With PBE+D3(BJ), we obtain for W2Mo2SSe7 in Cm (+1.5% biaxial strain in the (100) plane) (remark: doubtful) an electron effective mass of 0.55 m₀. With DFT (r2SCAN), we obtain for rhombohedral LuCuO$_2$ in R-3m (under 1.5 GPa) (remark: doubtful) a hole eff. mass (directional harmonic avg.) of 2.106 m₀. With DFT (r2SCAN), we obtain for Mg4Zn3O7 in R-3m (+3% uniaxial strain along [1-100]) an average volume per atom of 9.6 Å³ per atom. With DFT (PBE), we obtain for trigonal Al$_3$P$_2$As in P3m1 a lattice parameter along the a axis of 3.938 Å, a lattice parameter c of 19.41 Å, a D$_{calc}$ of 2.775 g/cc, a mean nearest-neighbour (NN) spacing of 2.406 Å, a minimum distance from As to its nearest neighbors of 2.439 Å and a distance from As to its farthest first-shell neighbor of 2.483 Å. Calculations on monoclinic W$_4$SeS$_7$ in Cm ((100) in-plane biaxial strain of -2%) with GFN1-xTB (tight binding) (remark: doubtful: it relaxed to a cell whose proportions differ from the given one's by over 8%) yield a calculated smallest valence-to-conduction band gap at the same k-point of 1.771 eV. Calculations on trigonal In$_3$GaSe$_4$ in P3m1 with r2SCAN+D4 yield an electron effective mass of 0.11 m₀. Calculations on trigonal CoAgCuPd in P3m1 (+2.4% biaxial strain parallel to (0001), zero out-of-plane strain) with DFT (PBE) yield a N(E) within ~0.4 eV of E$_F$ of 0.810 states/eV per atom, a spin polarisation near the Fermi level of -60.40 % and a largest atomic spin magnetic moment of 1.872 Bohr magnetons. With SCAN, we obtain for Ta4VN5 in P-6m2 (-1.6% biaxial strain in the (0001) plane) an average volume per atom of 10.0 Å³ per atom. Calculations on a 2D sheet of Ti$_2$Sn$_2$S$_7$Se (ε$_{xx}$ = +3.2%, other strain components zero, x ∥ shortest lattice vector) with PET-MAD-S 1.6 (machine-learned potential) yield an E$_{strained}$ − E$_{unstrained}$ of 8.106 meV atom⁻¹ and a σ$_{2D}$ (uniaxial, tensile positive) of 2.118 N/m. With DFT (PBE), we obtain for cubic BiGaO$_3$ in Pm-3m an electron effective mass of 0.21 m₀. Calculations on orthorhombic NiCo$_3$Si$_8$ in Cmmm with DFT (PBE) yield a distance from Co to its farthest first-shell neighbor of 2.328 Å. Calculations on TiF2 in Fm-3m with DFT (PBEsol) yield a largest atomic spin magnetic moment of 1.420 Bohr magnetons. Calculations on monoclinic Ag$_2$Ni$_3$Sn$_2$ in Cm with DFT (PBE) yield a N(E) within ~0.2 eV of E$_F$ of 0.618 states/eV per atom. Calculations on hexagonal NbFe$_6$Pb$_6$ in P6/mmm with DFT (PBE) yield a magnetic moment per atom of 1.16 μ_B/atom. Calculations on trigonal tellurium in P3$_1$21 (uniaxial strain ∥ [1-100]: +3%) with SevenNet-l3i5+D3(BJ) (machine-learned potential) yield a wavenumber of the lowest-lying optical phonon at the Brillouin zone centre (negative if imaginary) of 52.29 1/cm. With PBE+D3(BJ), we obtain for orthorhombic W$_2$Se$_3$Te in Pmn2$_1$ an average volume per atom of 21.1 Å³ per atom.